When hexagonal TaNbCo₄ (P6₃mc) (non-spin-polarized) is calculated with WC (remark: doubtful: it includes the strain energy of another functional's geometry), the energy relative to the ferromagnetic start is 0.37 meV per Co atom.